Computed values

Pt4Cu7 (No. 1) / r2SCAN meta-GGA / per-atom electron population of the occupied Pt(5d) states: 9.2 / occupied Pt 5d band center relative to the Fermi level: -3.35 eV / per-atom electron population of the occupied Cu(3d) states: 9.8 / occupied Cu 3d band center relative to the Fermi level: -2.61 eV
Ni2Rh3Cu (No. 15) / r2SCAN meta-GGA / closest Rh–Cu contact distance: 2.54 Å / closest Ni–Rh contact distance: 2.56 Å